low-density non-crystalline InGaZnO₄ (mass density 5.53 g/cm³), In atom (bonded to 5 O at 2.07 to 2.21 Å), defect-free, melt-quenched sample 7 / r2SCAN with semicore states (remark: such values missed their lab check, which had only other elements; a learned potential made the glass) / indium-115 quadrupolar coupling C_Q 460 MHz